Simulation summary

(100)-oriented Ba2As2O7 surface [P-1]; r2SCAN; specific surface energy 0.5 J/m2
(21-31)-oriented Sr2Ag12Al5 surface [R-3m]; r2SCAN; specific surface energy 1.0 J/m2